Calculated properties

formula, space group, system, theory, remark, result
rhombohedral As3 In5 P2, #160, "(112̄0) slab, 4.2 Å film", MACE-MPA-0+D3(BJ) (machine-learned potential), -, E_surf 0.6 J m⁻²
tetragonal Ba4 Hf2 O1 S11 Zr2, #139, -, PBE, doubtful, hole effective mass (harmonic mean over directions) 0.622 m_e